Crystal, Space group, Case, Functional, Remark, Result
monoclinic O2Zr, P21/c, "chlorine–vacancy defect pair (Cl_O–V_O), charge +1, on the O site with 3 Zr at 2.05 to 2.16 Å, atom: Cl with 4 Zr at 2.48 to 2.72 Å and 7 O at 2.58 to 3.06 Å, part of the defect", r2SCAN meta-GGA, -, Bader charge of Cl (ground state) -0.75 e
reaction HfH(cyclo[CCHCHCHCH])Cl* → HfH(cyclo[CCHCHCHCH])* + Cl* on Hf/N-terminated HfN(100), -, -, harmonic transition-state theory on rev-vdW-DF2, this method missed its lab check on barriers, "log10 of the forward rate constant in s⁻¹ (200 °C) 1.5; log10 of the forward rate constant in s⁻¹ (300 °C) 3.5; log10 of the forward rate constant in s⁻¹ (400 °C) 4.9; log10 of the backward rate constant in s⁻¹ (300 °C, per site at unit coverages) 9.0"
(2×2)-O_fcc/Ir(111) at θ_O = 0.25, -, "C atom (bonded to 3 C and Ir) of intact adsorbed (1,5-cyclooctadiene)(ethylcyclopentadienyl)iridium, coverage 0.98 per nm²", r2SCAN+rVV10, -, shortest bond length C-C 1.41 Å; longest bond length C-C 1.49 Å; bond length C-Ir 2.37 Å; height above the adsorbate-free surface's top heavy atom 2.9 Å
ZrB2, P6/mmm, "Os migration by the vacancy mechanism, on Zr's site, paired with a vacancy of Zr, rich limits set by the pure elements or spontaneous vacancies, ignoring other compounds", RPBE on r2SCAN geometries, the same calculation in r2SCAN missed its lab check; may not be converged with the cell's size; diffusion in real samples may be far faster, activation energy of diffusion with equilibrium vacancies (Zr-rich) 9.26 eV; activation energy of diffusion with equilibrium vacancies (B-rich) 6.27 eV
"aqueous Hf(OH)2F-OHf(OH)3 + H2O2 reaction (Hf–O cleaved, etchant O–O bond preserved, HfO2 cluster model)", -, "3 further explicit waters, etchant at 1 mol/L, a path on which the metal first binds the new group", B3LYP-D4/C-PCM, "this method missed its lab check; the metal has fewer neighbors than in many solids, so may react far more easily than its film; the metal may hold too few waters; ωB97M-V's barriers on metals are below measured ones; forms with a further bridge, which can be much lower, were left out", Gibbs energy rise at 25 °C (between the two points that set ωB97M-V's barrier) 54.2 kJ/mol
Ge(111) surface with each topmost Ge atom bonded to one H atom, -, "etch step (*Ge)2GeF2 + F2(g) → (*Ge)GeF3 + *GeF (F2 breaking the Ge-Ge back bond; once the site has reacted with 1 HF), 1.25 nm² cell", r2SCAN+rVV10, not checked against measurements, "reaction energy (from the separated reactants to the product, at the best site found) -6.01 eV"
wurtzite AlN, -, "substitutional strontium on the aluminum site (Sr_Al), charge 0, spin 1/2, about Cs symmetry, nucleus: Al with 4 N at 1.86 to 1.93 Å, 1.93 Å from the atom with the most spin", HSE06 hybrid DFT, the isotropic part lacks core polarization, principal ²⁷Al hyperfine value (smallest in size) -17.9 MHz; principal ²⁷Al hyperfine value (middle in size) -19.9 MHz; principal ²⁷Al hyperfine value (largest in size) -20.6 MHz
Mn adatom on Rh(110), -, -, r2SCAN+rVV10, this method missed its lab check on metal adatoms; the slab's magnetism may be an artefact, adsorption energy from the free atom (negative if bound) -4.213 eV
alpha-Al2O3, R-3c, "yttrium–zinc defect pair (Y_Al–Zn_Al), charge +1, spin 1, about C1 symmetry, nucleus: Al with 6 O at 1.83 to 2.01 Å, 1.89 Å from the atom with the most spin", PBEsol on HSE06 geometries, -, quadrupole coupling eQVzz/h of ²⁷Al -2.54 MHz; net spin on the atom (in its Voronoi cell) -0.004 electrons
cubic O3Y2, -, "substitutional cobalt on the yttrium site (Co_Y), charge +2, spin 3, on the Y site with 6 O at a mean 2.28 Å, about C1 symmetry, nucleus: O with 1 Co at 1.83 Å and 3 Y at 2.40 to 2.46 Å, 1.83 Å from the atom with the most spin", DD-PBE0 on HSE06 geometries, "a lower, rearranged state exists", isotropic ¹⁷O hyperfine coupling a -12.4 MHz; axial ¹⁷O hyperfine coupling b (A∥ = a + 2b) -3.30 MHz; quadrupole coupling eQVzz/h of ¹⁷O -3.26 MHz; net spin on the atom (in its Voronoi cell) 0.373 electrons
"zinc-blende ZnS(110) covered with one H2S per outermost Zn, of which one third are split into SH and H", -, "reaction S-H* + AlMe3 → S-AlMe2* + CH4 (first ligand exchange), 1.22 nm² cell", r2SCAN+rVV10, the reference surface relaxed to a lower form, H-C distance at the transition state (a bond that the reaction forms) 1.59 Å; Al-S distance at the transition state (a bond that the reaction forms) 3.57 Å; S-H distance at the transition state (a bond that the reaction breaks) 1.57 Å; Al-C distance at the transition state (a bond that the reaction breaks) 2.08 Å; lower bound on the transition state's imaginary frequency 785 cm-1
H/Si(100)-(2×1) at 1 ML coverage (one H on each dimerized Si), -, "band of the rock of CH3 bonded to Al (the higher in wavenumber of 2 such; one mode per cell) at the reacting site after the step Si-H* + AlMe3 → Si-AlMe2* + CH4, 1.2 nm² cell", DFT (PBEsol), the product may have lower forms, harmonic wavenumber 706 cm-1
"SiMe2(NMe2)2 adsorbed on hydroxylated monoclinic HfO2(001), with 7.6 bridging OH per nm²", -, "coverage 0.95 per nm², intact", r2SCAN+rVV10, -, net Bader charge on the adsorbate 0.07 e; vacuum level shift on adsorption -0.61 eV
non-crystalline In–Ga–Zn oxide with [In]:[Ga]:[Zn] = 5:1:3, -, "O atom (bonded to 3 In and 1 Ga; 3.31 Å from the defect) at interstitial H (charge -1; as H on metal; nearest metals Zn at 1.7 Å, Zn at 1.9 Å, In at 2.3 Å, Ga at 2.4 Å and Zn at 3.1 Å)", r2SCAN meta-GGA, "not checked against measurements; a learned potential made the glass; usually not the lowest form at this charge; without the cell's charged background, about 0.2 eV higher per unit of positive charge; with the core hole its sign may differ", initial-state O 1s binding-energy shift (relative to its element's mean in the defect-free film) 0.57 eV; initial-state O 1s binding-energy shift (relative to the same atom without the defect) 0.55 eV
quartz (O2Si), P3221, "sulfur–lithium defect pair (S_O–Li_i), net spin 0 μB at charge +1 and 1 μB at charge 0", HISS, one charge is never the lowest (negative U); the pair isn't bound at some charges; from an extrapolated curve; such values missed their lab check, "relaxation energy (charge 0, from the geometry of charge +1) 3.62 eV"
non-crystalline In–Ga–Zn oxide with [In]:[Ga]:[Zn] = 1:1:2, -, "O atom (neighbours Ga at 1.87 Å (which has 4 O), Zn at 2.00 Å (4 O), In at 2.04 Å (4 O); 2.48 Å from the defect) at an O vacancy (charge +2; the missing O was bonded to 1 In, 1 Ga and 1 Zn; nearest metals In at 2.2 Å, Ga at 2.3 Å, Zn at 2.4 Å, Zn at 3.2 Å and Zn at 3.3 Å), 1 eV broadening, energy scale calibrated to ZnO's measured peak", r2SCAN with half a core hole, not checked against measurements; a learned potential made the glass, peak cross-section of the O K-edge absorption (1st of 3 peaks) 0.45 Mb; peak cross-section of the O K-edge absorption (2nd of 3 peaks) 1.14 Mb; peak cross-section of the O K-edge absorption (3rd of 3 peaks) 0.47 Mb
Ni/Si-terminated NiSi(010) with S in a subsurface interstitial position, -, "axes b < a < c, 1.7 S atoms/nm², most stable site 2.15 to 4.3 Å deep", RPBE on rescaled rev-vdW-DF2 geometries, "the same calculation in rev-vdW-DF2 missed its lab check on pure metals; metastable, as a structure with a displaced host atom lies over 1 eV lower", "absorption energy (S taken from gaseous H2S minus H2, negative if exothermic) 3.57 eV; energy relative to S on the surface 5.03 eV"
zinc-blende AsGa, -, "gallium–gallium defect pair (Ga_As–Ga_As), charge +1, spin 1/2, about Cs symmetry, nucleus: Ga with 5 Ga at 2.38 to 2.91 Å, part of the defect, 2.91 Å from the atom with the most spin", HSE06 hybrid DFT, the ground state is unsure; the isotropic part lacks core polarization, principal ⁶⁹Ga hyperfine value (smallest in size) 5.34 MHz; principal ⁶⁹Ga hyperfine value (middle in size) 5.72 MHz; principal ⁶⁹Ga hyperfine value (largest in size) -6.03 MHz
formation of SiH3SiH2* and SiH3* from Si3H8* on the Si-terminated (110) face of Mo3Si precoated with silicon at 8.9 at./nm², -, 1.35 nm² cell, harmonic transition-state theory on optB88-vdW//rev-vdW-DF2, the same calculation in rev-vdW-DF2 missed its lab check on clean surfaces' barriers, "log10 of the forward rate constant in s⁻¹ (200 °C) 2.3; log10 of the forward rate constant in s⁻¹ (300 °C) 3.9; log10 of the forward rate constant in s⁻¹ (400 °C) 5.0; log10 of the backward rate constant in s⁻¹ (300 °C, per site at unit coverages) -5.1; log10 of the reaction probability per collision from the gas (300 °C) -6.4"
O-site Cl dopant in low-density a-InGaZnO4 (4.75 g/cc), -, "at an O site originally bonded to Zn at 1.95 Å, Zn at 2.00 Å, Zn at 2.05 Å, In at 2.06 Å", HSE06 (relaxed in HSE06), a learned potential made the glass; not checked against measurements; one site in one model; one of its charges may have a lower form; includes a lasting rearrangement of the glass, transition level below conduction band (+1/-1) -0.21 eV
amorphous gallium zinc oxide with an atomic Ga:Zn ratio of 5:1, -, "O atom (bonded to 3 Ga; 2.95 Å from the defect) at an O vacancy with one H 3.9 Å away (charge +1; as H on metal; the missing O was bonded to 3 Ga; the metals nearest to the vacant site are Ga at 1.8 Å, Ga at 2.1 Å, Ga at 2.4 Å, Ga at 2.9 Å and Ga at 3.2 Å)", LAK on r2SCAN geometries, such values missed their lab check; a learned potential made the glass, quadrupole coupling C_Q of ¹⁷O 4.99 MHz
Fe adatom on Au(111), -, -, DFT (PBEsol), the same calculation in r2SCAN+rVV10 missed its lab check on barriers, hopping diffusion barrier in the easiest direction 0.117 eV
amorphous indium gallium oxide with an atomic In:Ga ratio of 1:2, -, "O atom (neighbours Ga at 1.85 Å (which has 4 O), Ga at 1.86 Å (4 O), In at 2.11 Å (5 O)), defect-free, quenched sample 8", HSE06 ΔSCF on r2SCAN geometries, not checked against measurements; a learned potential made the glass, core-level O 1s binding-energy shift (relative to its element's mean in the defect-free film) 0.40 eV
gaseous Cr(C6H6)(CO)3⁺, -, "doublet, cation of: (benzene)tricarbonylchromium", ωB97X-D3(BJ), -, zero-point energy 3.524 eV
(V_O + F) near the interface of GaN(1-100) with overlying SiO2, -, 0.7 Å into the amorphous SiO2 from interface 1, HSE06 hybrid DFT, one site in one model; shallow levels aren't counted, stable charge across the gap of GaN 1 e
Pca2₁ ZrO2 with Sc on 3.12% and V on 3.12% of the cation sites, -, "stress-free, one quasi-random Zr30ScVO64 cell, uniform polarization reversal through the tetragonal structure", DFT-LDA, not checked against measurements; probably an upper bound, switching barrier 27.4 meV per formula unit
initially clean Ag(100) after adsorption of 3.0 F atoms per nm², -, "reaction HF(g) → F(surface) + 1/2 H2(g), 1.33 nm² cell", rev-vdW-DF2//r2SCAN+rVV10, r2SCAN+rVV10 missed its lab check, mean reaction energy (from zero up to this coverage) 0.06 eV
NTi, Fm-3m, "cleavage along a (100) plane doped with B at N sites, 2.79 B per nm² or 1 per 4 primitive cells of the plane, neutral cell, cut between atomic planes 2.12 Å apart, with Ti and N outermost on both sides", PBEsol on rescaled r2SCAN geometries, not checked against measurements, "change in the rigid work of separation per B atom (from the pure crystal's) 0.21 eV; peak traction (in rigid separation, estimated at r2SCAN's peak opening) 33.0 GPa; relative change in the peak traction (from the pure crystal's, estimated at r2SCAN's peak opening) -1.5 %"
amorphous indium zinc oxide with an atomic In:Zn ratio of 1:1, -, "O atom (bonded to 2 In and 2 Zn at 1.98 to 2.23 Å), defect-free, quenched sample 5", LAK on r2SCAN geometries, such values missed their lab check; a learned potential made the glass, quadrupole coupling C_Q of ¹⁷O -2.10 MHz
amorphous In-Ga-Zn oxide (In:Ga:Zn = 1:2:1), -, "O atom (bonded to 2 In and 1 Ga; 3.31 Å from the defect) at interstitial H (charge +1; as a hydroxyl; nearest metals In at 2.6 Å, Zn at 2.7 Å, In at 2.8 Å, Zn at 2.9 Å and In at 3.0 Å)", r2SCAN meta-GGA, "not checked against measurements; a learned potential made the glass; without the cell's charged background, about 0.2 eV higher per unit of positive charge; with the core hole its sign may differ", initial-state O 1s binding-energy shift (relative to its element's mean in the defect-free film) 0.00 eV; initial-state O 1s binding-energy shift (relative to the same atom without the defect) 0.04 eV
ScF3(100) at its fivefold site, -, "reaction Sc* + 3 F* + Htfac(g) → Sc vacancy + ScF2(tfac)(g) + HF(g) (tfac = trifluoroacetylacetonate) at a top Sc atom (originally bonded to 5 F), 1.62 nm² cell", HSE06-D3(BJ)//r2SCAN+rVV10, r2SCAN+rVV10 missed its lab check on which materials etch; includes a rearrangement of the surface; the vacancy's form may be peculiar to r2SCAN+rVV10, overall reaction energy per atom removed 4.98 eV
silicon-rich hydrogenated amorphous silicon nitride (SiN:H) with 13% H (modelled as Si52N56H16), -, "reaction Si-H + NH3 → Si-NH2 + H2 of one molecule with one Si-H bond, at one 1.48 Å bond picked for a low transition state, with the attacked Si bonded to 1 H and 3 N, and the leaving H to 1 Si", r2SCAN+rVV10, this method missed its lab check on reaction energies; the glass is a bond-switching model, "free energy of reaction (each gas at 1 bar, with the by-product removed to the gas, 25 °C) -0.67 eV; free energy of reaction (each gas at 1 bar, with the by-product removed to the gas, 400 °C) -0.55 eV; free energy of reaction (each gas at 1 bar, with the by-product removed to the gas, 900 °C) -0.45 eV"